Simulation summary

## SiC (F-43m), compressed along the [111] axis, cell otherwise free to relax
r²SCAN results
true compressive stress (at 24% compressive strain): 136.7 GPa
true compressive stress (at 26% compressive strain): 135.3 GPa
true compressive stress (at 28% compressive strain): 115.3 GPa

## the reaction BH3* → BH2* + H* on Ir(111) precovered with 2.5 Me-amd per nm², 1.61 nm² cell, Me-amd: N,N'-dimethylacetamidinate
harmonic transition-state theory on RPBE//rev-vdW-DF2 results
remark: any barrier to entering the layer is left out; no saddle was found on the path; further bonds break past the saddle
log10 of the reaction probability per collision from the gas (300 °C, if the layer doesn't block it): 0.0

## otherwise H-saturated Ge(001)(2×1), reaction Si2Cl6(g) → SiCl3* + SiCl3* (dissociative adsorption) at the two atoms of one dimer (bare Ge and bare Ge), surface supercell of 2.56 nm²
rev-vdW-DF2//r²SCAN+rVV10 results
remark: not checked against measurements
adsorption energy before reaction (negative if bound): -0.47 eV

## amorphous Ga-Zn oxide (Ga:Zn = 1:5), O atom (neighbours Zn at 1.93 Å (which has 4 O), Zn at 1.98 Å (4 O), Zn at 1.99 Å (3 O), Zn at 2.23 Å (4 O); 3.94 Å from the defect) at an O vacancy (charge +2; the missing O was bonded to 4 Zn; nearest metals Zn at 2.0 Å, Zn at 2.2 Å, Zn at 2.6 Å, Zn at 2.9 Å and Zn at 3.3 Å)
r²SCAN with a full core hole results
remark: such values missed their lab check; a learned potential made the glass
shift of the onset of the O K-edge absorption (relative to the same atom without the defect): 0.28 eV
shift of the centroid of the O K-edge absorption (relative to the same atom without the defect): 0.47 eV

## SiH4 adsorbed on Rh(111) precovered with 1.3 hfac per nm², 1.57 nm² cell, hfac: hexafluoroacetylacetonate
rev-vdW-DF2 results
remark: this method missed its lab check on clean surfaces; an adsorbed state may be short-lived; only a state on top of the layer, and a chemisorbed one may have been missed; it may split as it lands
adsorption energy (negative if bound): -0.15 eV

## InP (F-43m), Be substituting for In at the P core of the Lomer edge dislocation, Burgers vector 1/2⟨110⟩, line along ⟨110⟩, glide plane (001), core structure: 5/7 ring, one defect per 16.7 Å of line
HSE06 on r²SCAN geometries results
remark: not checked against measurements; the crystal between the cell's cores is strongly sheared
most stable charge state (at the core, Fermi level at mid-gap): -1 e
most stable charge state (in the bulk, Fermi level at mid-gap): -1 e

## transition state of the gas-phase ligand metathesis of MoH(O)2I with SiH4 yielding MoH2(O)2 and SiH3I, on the S = 0 spin surface
ωB97X-D3(BJ) results
magnitude of the imaginary frequency: 208 cm-1
Mo-Si distance (additional bond between the two reactants): 3.00 Å
Mo-Si Mayer bond order (additional bond between the two reactants): 0.28
total Hirshfeld charge on the first reactant's atoms: -0.02 e

## BN (F-43m), Sb_{i} center, at the global minimum of its migration energy profile
GGA-PBEsol results
remark: depends on the cell's size; a rival form or path lies close; not checked against measurements
lowest principal value of the elastic dipole (positive if it expands the crystal) (charge +3, Fermi level at the valence band top): 53.1 eV
middle principal value of the elastic dipole (positive if it expands the crystal) (charge +3, Fermi level at the valence band top): 61.8 eV
highest principal value of the elastic dipole (positive if it expands the crystal) (charge +3, Fermi level at the valence band top): 61.8 eV

## SiO2/Si(110), O atom (bonded to 2 Si at 1.61 to 1.62 Å with an angle of 153°; 2.5 Å from the defect's centre; 4.9 Å into the amorphous SiO2 from the other interface) at an O vacancy (charge 0; 5.5 Å into the amorphous SiO2 from the interface) in a stack
HSE06 ΔSCF results
remark: atoms' shifts narrowly missed their lab check; one small model of the interface
core-level O 1s binding-energy shift (relative to the same atom without the defect): -0.12 eV

## GeO2 in the amorphous state, reaction Ge-O + HCl → Ge-Cl + H-O of one molecule with one Ge-O bond, at one typical 1.75 Å bond of the attacked GeO4 unit, leaving O shared by 2 Ge with a bond angle of 126°, molecule adjacent prior to reaction
r²SCAN+rVV10 results
remark: a learned potential made the glass
Bader charge of the attacked Ge: 2.51 e
Bader charge of the leaving O: -1.23 e
Bader charge of the molecule's Cl: -0.39 e
Bader charge of the transferred H: 0.39 e

## SiO2 (amorphous, 4.1 surface OH per nm²), N atom (in C2H6NSb; bonded to 2 C and Sb) of the adsorbed product of the step O-H* + O-Sb(NMe2)2* → (O)2Sb(NMe2)* + HNMe2 (earlier: Sb(NMe2)3 binds at O-H and loses NMe2 as HNMe2), at a coverage of 0.69/nm²
r²SCAN on r²SCAN+rVV10 geometries results
remark: one small patch, and a learned potential made the glass; the surface is metastable, as it has a lower form; the product may have lower forms
Bader charge of N (ground state): -1.32 e

## gas-phase abstraction Sc(Me-amd)3 + H → Sc(CH3NC(CH2)NCH3)(Me-amd)2 + H2, Me-amd: N,N'-dimethylacetamidinate
r²SCAN-D4//ωB97X-D3(BJ) results
remark: the same calculation in ωB97M-V missed its lab check on transition metals' reaction enthalpies
reaction enthalpy at 298 K: -46.3 kJ/mol

## cation-codoped polar orthorhombic ZrO2 containing Mg (6.25% of cation sites) and Ta (12.5% of cation sites), relaxed lattice parameters and positions (zero stress), one Zr26Ta4Mg2O64 SQS, no configurational averaging
HSE results
remark: not checked against measurements
calculated band gap (counting any defect levels): 5.13 eV

## SiO2/GaN stack with interfaces on the polar GaN faces, N atom (bonded to 1 Si at 1.76 Å and 3 Ga at 1.98 to 2.04 Å; bonded to the added Si; 1.4 Å into the GaN from the interface at the Ga face (0001) of GaN) at a Ga dangling bond (backed by three N) with Si in place of the Ga (charge +1; spin moment 1 μB; 0.9 Å into the GaN from the interface at the Ga face (0001) of GaN) in a stack
r²SCAN ΔSCF on HSE06 geometries results
remark: atoms' shifts narrowly missed their lab check; one small model of the interface; the mean of any spin-split line
core-level N 1s binding-energy shift (relative to the mean line inside the GaN without the defect): 0.63 eV

## gaseous MoO2(OH)2, name: dihydroxodioxomolybdenum
binary-encounter-Bethe (BEB) theory on G0W0 levels//ωB97X-D3(BJ) results
remark: not checked against measurements
peak total electron-impact ionization cross section: 11.3 Å²
electron energy at the peak of the ionization cross section: 94 eV

## fluorinated wurtzite ZnO(10-10) slab, 11.9 F per nm², O atom (bonded to C, and to Zn of the surface; accepting an H bond from O) of intact adsorbed acetylacetone (enol), at a coverage of 0.75/nm²
PBEsol ΔSCF on r²SCAN+rVV10 geometries results
remark: not checked against measurements; the surface is metastable, as it has a lower form; at best metastable, as a reacted form is lower; a bond of the surface opens
core-level O 1s binding-energy shift (relative to O bonded to C in gaseous Hacac): 1.47 eV

## gas-phase protolysis Nb((CH3)3CN)(N(CH3)2)3 + (CH3)2NNH2 → Nb(CH3N(CH3)NH)((CH3)3CN)(N(CH3)2)2 + HN(CH3)2
ωB97X-D3(BJ) results
Nb-N distance (new bond in the first product): 2.00 Å
Nb-N Mayer bond order (new bond in the first product): 0.88
Hirshfeld charge on the Nb in the first product: 0.76 e
H-N distance (new bond in the second product): 1.01 Å
H-N Mayer bond order (new bond in the second product): 0.98

## SiH3CH3* dissociation to CH3* and SiH3* on the mixed Ni/Si termination of NiSi(010) (b < a < c setting)
rev-vdW-DF2 results
remark: this method missed its lab check
activation barrier from the adsorbed reactant: 0.93 eV
energy of the transition state relative to the gas-phase reactant: 0.04 eV

## wurtzite GaN, Co_{Ga} center, charge +1, spin 5/2, about C3v symmetry, nucleus: Ga with 4 N at 1.93 to 1.99 Å, 3.19 Å from the atom with the most spin, mean of 3 alike
DD-PBE0 on HSE06 geometries results
quadrupole coupling eQVzz/h of ⁶⁹Ga: 14.9 MHz
net spin on the atom (in its Voronoi cell): 0.011 electrons

## splitting of adsorbed SiH2Br2 into adsorbed SiHBr2 and one hydrogen adatom on the silicon-terminated (10-11) plane of hexagonal MoSi2
harmonic transition-state theory on rev-vdW-DF2 results
remark: this method missed its lab check on barriers; the surface itself rearranges; a bond is so stretched that an adsorbate may be little more than its pieces; the saddle is mainly another motion than the bond's breaking; further bonds break past the saddle
log10 of the backward rate constant in s⁻¹ (300 °C, per site at unit coverages): 1.3

## indium gallium oxide (amorphous, 1 In per 5 Ga), O atom (bonded to 1 In and 2 Ga; to 1 In and 3 Ga without the defect; 2.95 Å from the defect) at interstitial H (charge -1; as a hydroxyl; nearest metals Ga at 2.2 Å, Ga at 2.3 Å, In at 2.7 Å, Ga at 3.3 Å and Ga at 3.6 Å)
HSE06 on r²SCAN geometries results
remark: such values missed their lab check; a learned potential made the glass; the structure isn't a minimum in HSE06; it may ionize in a larger cell; metals trap two of the electrons, and in HSE06 such forms are almost never as stable as charge +1
quadrupole coupling C_Q of ¹⁷O: 5.43 MHz

## (10-10) LaCl3, reaction LaBr2* + Cl* + HBr(g) → LaBr3* + HCl(g) at a top La atom (originally bonded to 8 Cl), cell area 1.96 nm²
RPBE//r²SCAN+rVV10 results
remark: not checked against measurements
reaction energy of the ligand's uptake: 0.05 eV

## tungstenite (WS2) (P63/mmc), (V_{W}–H_{i}) defect complex, 2H polytype, lattice fixed to experiment, defect charge 0, point group Cs
GGA-PBEsol results
bond length H-S (at the defect): 1.376 Å

## a-InGaZnO4 terminated by OH at an areal density of 6.9 nm⁻², band of the O-H stretch of OH bonded to Ga (one mode per cell) at the reacting site before the step O-H* + O-ZnEt* → (O)2Zn* + C2H6 (earlier: ZnEt2 binds at O-H and loses Et as C2H6), simulation cell of 1.2 nm²
r²SCAN+rVV10 results
remark: one small patch, and a learned potential made the glass
mean length of the stretching bonds: 0.962 Å
Cartesian force constant between the bond's two atoms (along the bond): 50.2 eV/Å²